Simulation summary

1. Fe3Co3Pt2 (space group Pmmm), +1.5% uniaxial strain along [100]: MACE-MPA-0 (machine-learned potential) E(ε) − E(0) 1.007 meV atom⁻¹, σ_uniaxial (tensile > 0) 1.728 GPa
2. Ge3BiGaTe6 (space group R3m), -1.2% biaxial strain in the (0001) plane: rev-vdW-DF2 E(ε) − E(0) 1.835 meV atom⁻¹, average of the two in-plane principal stresses (tension taken as positive) -0.797 GPa
3. Cd4Se3S (space group P-43m, no. 215), +1% (001) biaxial strain: DFT-PBE E(ε) − E(0) 0.589 meV atom⁻¹, average of the two in-plane principal stresses (tension taken as positive) 0.409 GPa
4. Fe2PtPdNi8 intermetallic (space group Pm, no. 6), -3% axial strain in the [001] direction: EAM (force field) E(ε) − E(0) 3.778 meV atom⁻¹, σ_uniaxial (tensile > 0) -3.179 GPa
5. Hf2TiNb2N5 (hafnium titanium niobium nitride) (space group Immm, no. 71), +2.25% (010) biaxial strain: MACE-MPA-0 (machine-learned potential) E(ε) − E(0) 15.72 meV atom⁻¹, average of the two in-plane principal stresses (tension taken as positive) 9.751 GPa
6. ScAl2GaO6 (scandium aluminum gallium oxide) (space group R3, no. 146), sheared by +3.38% between the [1-100] and [0001] axes: DFT-r2SCAN E(ε) − E(0) 3.556 meV atom⁻¹, shear stress τ 3.471 GPa
7. GeSb2S4, 2D form, strained -1% along both in-plane axes: DFT-PBEsol E(ε) − E(0) 1.667 meV atom⁻¹
8. SnGeSb4Te8, sheet, +0.8% uniaxial strain in its plane, at right angles to a shortest lattice vector: DFT-PBE E(ε) − E(0) 0.319 meV atom⁻¹, uniaxial stress (tension positive) 0.586 N/m